{"formula": "MnI2", "case": "sheet, +1% uniaxial strain along a shortest lattice vector", "xc": "GGA-PBEsol", "magnetization M [μB/atom]": 0.00}
{"formula": "K2NaNi2F7", "sg": "I4/mmm", "xc": "r²SCAN", "magnetization M [μB/atom]": 0.00}
{"formula": "V2Te3", "sg": "R-3", "case": "+2% biaxial strain in the (0001) plane, other dimensions held", "xc": "DFT-LDA", "magnetization M [μB/atom]": 0.80}
{"formula": "MnPd2Cu", "sg": "Fm-3m", "xc": "PBE+D2", "magnetization M [μB/atom]": 1.12}
{"formula": "LaFe4Sb12", "sg": "Im-3", "case": "+0.75% biaxial strain in the (111) plane", "xc": "GGA-PBEsol", "magnetization M [μB/atom]": 0.05}
{"formula": "BiRuO3", "sg": "R3m", "xc": "GGA-PBE", "magnetization M [μB/atom]": 0.10}
{"formula": "TiCl3", "case": "sheet", "xc": "PW91", "magnetization M [μB/atom]": 0.25}
{"formula": "GeMoTe3", "case": "sheet", "xc": "r²SCAN", "magnetization M [μB/atom]": 0.60}